| crystal | symmetry | theory | remark | result |
|---|---|---|---|---|
| CdAs2O6 (cadmium metaarsenate) | P-31m | G0W0 with the Bethe-Salpeter equation (from r2SCAN) | - | lowest direct exciton energy (G0W0+BSE) 5.08 eV; theoretical exciton binding energy included in the optical gap 0.30 eV |
| antifluorite magnesium silicide | - | G0W0 with the Wannier-Mott model (from r2SCAN) | with the binding by the Wannier-Mott model | lowest direct exciton energy (G0W0+BSE) 2.66 eV |
| Sc2Ge2O7 | Fd-3m | G0W0 with the Bethe-Salpeter equation (from r2SCAN) | - | lowest direct exciton energy (G0W0+BSE) 5.69 eV; theoretical exciton binding energy included in the optical gap 0.85 eV |
| PrSF | P4/nmm | G0W0 with the Wannier-Mott model (from r2SCAN) | - | lowest direct exciton energy (G0W0+BSE) 2.81 eV |
| Zn3(BO3)(PO4) (zinc borate phosphate) | Pna21 | G0W0 with the Bethe-Salpeter equation (from r2SCAN) | - | lowest direct exciton energy (G0W0+BSE) 5.89 eV; theoretical exciton binding energy included in the optical gap 0.51 eV |
| RbVO3 (rubidium metavanadate) | Pbcm | G0W0 with the Bethe-Salpeter equation (from r2SCAN) | - | lowest direct exciton energy (G0W0+BSE) 3.48 eV |
| Cd2BeO3 | Cmc21 | G0W0 with the Wannier-Mott model (from r2SCAN) | with the binding by the Wannier-Mott model | lowest direct exciton energy (G0W0+BSE) 2.56 eV |
| MoAs2O7 | P21/c | G0W0 with the Bethe-Salpeter equation (from r2SCAN) | - | lowest direct exciton energy (G0W0+BSE) 3.66 eV; theoretical exciton binding energy included in the optical gap 1.89 eV |
| CdGe2O5 | P-1 | G0W0 with the Bethe-Salpeter equation (from r2SCAN) | - | lowest direct exciton energy (G0W0+BSE) 4.10 eV; theoretical exciton binding energy included in the optical gap 0.26 eV |
| antifluorite dimagnesium carbide | - | G0W0 with the Wannier-Mott model (from r2SCAN) | with the binding by the Wannier-Mott model | lowest direct exciton energy (G0W0+BSE) 2.46 eV |
| half-Heusler LiAlSi | - | G0W0 with the Wannier-Mott model (from r2SCAN) | with the binding by the Wannier-Mott model | lowest direct exciton energy (G0W0+BSE) 2.42 eV |
| CsZnScS3 | Cmcm | G0W0 with the Bethe-Salpeter equation (from r2SCAN) | - | lowest direct exciton energy (G0W0+BSE) 3.50 eV; theoretical exciton binding energy included in the optical gap 0.47 eV |
| HfSi2O6 | Ibam | G0W0 with the Bethe-Salpeter equation (from r2SCAN) | - | lowest direct exciton energy (G0W0+BSE) 7.35 eV; theoretical exciton binding energy included in the optical gap 1.14 eV |
| CaZrN2 | R-3m | G0W0 with the Wannier-Mott model (from r2SCAN) | with the binding by the Wannier-Mott model | lowest direct exciton energy (G0W0+BSE) 2.15 eV |
| As4Se4 (tetraarsenic tetraselenide) | P21/c | G0W0 with the Wannier-Mott model (from r2SCAN) | with the binding by the Wannier-Mott model | lowest direct exciton energy (G0W0+BSE) 1.98 eV |
| Sn2SiSe6 | Ibam | G0W0 with the Bethe-Salpeter equation (from r2SCAN) | - | lowest direct exciton energy (G0W0+BSE) 2.26 eV; theoretical exciton binding energy included in the optical gap 0.25 eV |